Computed values

wurtzite ZnO, Zn-site Mn, charge +1, spin 2, about Cs symmetry, nucleus: Zn with 4 O at 1.95 to 2.00 Å, 3.32 Å from the atom with the most spin, mean of 2 alike
functional: DFT-HSE06
remark: the isotropic part lacks core polarization
smallest-magnitude principal value of the ⁶⁷Zn hyperfine tensor: 1.54 MHz
middle ⁶⁷Zn A-tensor principal value (ordered by magnitude): 1.72 MHz
largest-magnitude principal value of the ⁶⁷Zn hyperfine tensor: 2.25 MHz